DFT results

crystal  system  functional  remark  effective CN in cation plane 1, numbered from the surface inward and averaged over both faces  effective CN in cation plane 2, numbered from the surface inward and averaged over both faces  effective CN in cation plane 3, numbered from the surface inward and averaged over both faces
vacuum-separated ZrO2 (010) slab containing 6 cation planes and constructed from the antipolar orthorhombic structure (space group Pbca)  indexed on a 10.1 × 5.3 × 5.1 Å cell, with 2 H2O taken up on each face per 51 Å² cell  r2SCAN+rVV10  not checked against measurements  6.2  6.8  6.8